With DFT (PBEsol), we obtain for SmScO3 (Pnma) a ΔE(f → empty bands) in the Hubbard-I limit of 7.4 eV.
With DFT (PBEsol), we obtain for Eu3InO (Pm-3m) a ΔE(f → empty bands) in the Hubbard-I limit of 0.8 eV.
Calculations on NpNbO4 (C2/c) with DFT (PBEsol) yield a ΔE(f → empty bands) in the Hubbard-I limit of 2.2 eV.
With DFT (PBEsol), we obtain for HoSeBr (Pmmn) a ΔE(f → empty bands) in the Hubbard-I limit of 6.6 eV.
Calculations on BaSm4Si3O12Se (P63) with DFT (PBEsol) yield a ΔE(f → empty bands) in the Hubbard-I limit of 7.3 eV.